With r2SCAN+D3(BJ)-ATM, we obtain for K2BaMo2O8 (R-3m, No. 166) (-2% [1-100] uniaxial strain) a mean electronic relative permittivity of 2.956 and a long-wavelength refractive index (mean over directions) of 1.719. Calculations on Cd2HgMgSe4 (Pmm2) (on the lattice of Cd2HgMgS4) with DFT-HSE06 yield a calculated band gap of 1.70 eV.